Calculated properties

1. BeAg2SnSe4 (space group I-42m), +1% biaxial strain in the (001) plane: r²SCAN energy relative to the unstrained cell 0.927 meV/atom, mean in-plane stress, positive in tension 0.621 GPa
2. Al3 As4 In3 P2 (space group Cm): r²SCAN density 4.424 g/cm³, mean distance to the nearest neighbour 2.460 Å, lattice constant a 15.26 Å, lattice constant b 4.103 Å, lattice constant c 9.807 Å, β of the conventional cell 105.9 °
3. C6 Cl2 N2 S4 (space group P2₁/c), +1.2% (001) biaxial strain: rVV10 (remark: doubtful) hole mass (harmonic mean over directions) 3.596 m_e
4. Au6 Bi1 Sn1 (space group Pmm2): PET-MAD-S 1.6 (machine-learned potential) (remark: doubtful: it relaxed to a cell whose proportions differ from the given one's by over 8%) volume 20.7 Å³/atom
5. Cl2 Sr1 (space group P3̄m1): GW (G0W0@PBE) calculated smallest direct gap 7.788 eV; vs experimental value: Cl2 Sr1 (Fm-3m): band gap = 7.5 eV
6. CdAu2Ga (space group P63/mmc): GGA-PBEsol energy of formation -0.21 eV/atom
7. Hg1 Rb2 Se2 (space group C2/m), at the lattice parameters of Cs₂HgSe₂: PBEsol+D3 calculated smallest direct gap 1.428 eV
8. La3Ni2S6 (space group I4/mmm), -2.4% biaxial strain in the (001) plane: PET-OMat-S (machine-learned potential) volume 21.1 Å³/atom
9. P1 Pt1 Y1 (space group P6̄m2): GGA-PBEsol elastic Debye temperature 305.1 K
10. Cl4 H2 Pb2 (space group P2₁/c): rVV10 hole mass (harmonic mean over directions) 1.209 m_e, shear modulus (Hill average) 5.75 GPa, Young's modulus (Hill average) 15.19 GPa, Poisson's ratio (Hill average) 0.321
11. C1 S2 (space group Pbcn): HSE06+D3(BJ) calculated smallest direct gap 3.861 eV
12. WMo2Ge2Si4 (space group C2/m): r²SCAN energy of formation -0.26 eV/atom
13. La2 Os1 Rh1 Si4 (space group Amm2), under uniaxial strain of -2% in the [100] direction: r²SCAN longest distance from Os to its first shell of neighbours 2.431 Å, mean transverse strain 0.619 %
14. orthorhombic Ba₂In₂O₅: mTASK (remark: doubtful) hole mass (harmonic mean over directions) 0.701 m_e
15. Cd1 Hg1 S1 Se1 (space group I4̄m2): PBE0 (remark: doubtful: it includes the strain energy of another functional's geometry) energy relative to the Pmm2 order -0.437 meV/atom
16. La3Sn4Ge2 (space group C2/m): GGA-PBEsol (remark: without LO-TO splitting) top optical phonon 178 cm-1